At the DFT (r2SCAN) level, Sn3ScLu2O6 [C2/m, no. 12] shows a density of states within about 0.4 eV of the Fermi level of 0.121 states/eV per atom, a highest zone-centre vibration of the computed cell of 577.4 cm⁻¹ and an energy of mixing from ScSnO2 and LuSnO2 in the R-3m structure of 2.898 meV/atom.